Computed values

Q: What does GGA-PBEsol give for AlIn<sub>3</sub>PSb<sub>3</sub> (R3m)?
A: The G<sub>H</sub> is 23.97 GPa, the Hill-averaged Young's modulus is 61.90 GPa, the C11 is 86.16 GPa, the C12 is 33.47 GPa and the C13 is 28.04 GPa.

Task: estimate the GGA-PBE result for Y<sub>2</sub>ScAlN<sub>4</sub> (R-3m).
Answer: bulk elastic modulus 180 GPa

Q: What does PW91 give for LiScHf<sub>2</sub>O<sub>6</sub> (Pmm2)?
A: The calculated bandgap energy is 3.37 eV.

Task: estimate the GGA-PBE result for CoNiAl (Cm) (+2% biaxial strain in the (001) plane, other dimensions held).
Answer: calculated bandgap energy 0.00 eV

Task: estimate the r²SCAN result for Ni5Ga3 (Cmmm) (+2% uniaxial strain along [001]).
Answer: density of states within about 0.2 eV of the Fermi energy 0.486 states/eV per atom, elastic strain energy 2.262 meV/atom and stress along the uniaxial loading direction (positive for tension) 3.099 GPa

Q: What does rev-vdW-DF2 give for Mn<sub>2</sub>AsCl (P4mm) (-1.2% (001) biaxial strain)?
A: The volume per atom is 20.1 Å³ per atom.

Q: What does LDA give for Sn<sub>3</sub>MgO<sub>4</sub> (P4mm)?
A: The harmonic mean of the directional hole effective masses is 0.483 m_e.

Task: estimate the SevenNet-0 (machine-learned potential) result for LuSc<sub>3</sub>Ga<sub>2</sub>Al<sub>2</sub>O<sub>12</sub> (R3) (+1.2% [0001] uniaxial strain).
Answer: min. optical phonon freq. at Γ (imag. as negative) 113.3 cm^-1

Task: estimate the PBE+D3 result for In4PAs3 (R3m).
Answer: volume per atom 28.4 Å³ per atom

Task: estimate the GGA-PBEsol result for rutile NbO<sub>2</sub>.
Answer: heat of formation -2.65 eV atom⁻¹
Experiment gives it a formation enthalpy of -190.9 kcal/mol (tetragonal, TiO2 type, 298 K).

Q: What does SevenNet-l3i5 (machine-learned potential) give for Pb<sub>2</sub>TaSnO<sub>6</sub> (P4/mmm)?
A: The C44 is 50.88 GPa, the polycrystalline Poisson's ratio ν (Hill average) is 0.253, the aggregate compressional wave velocity V<sub>P</sub> is 4.287 km/s, the shear sound speed (polycrystalline) is 2.466 km/s and the Debye temperature from elastic constants is 336.1 K.

Q: What does GGA-PBE give for In<sub>2</sub>GaP<sub>2</sub>As (P3m1)?
A: The heat of formation is -0.29 eV atom⁻¹.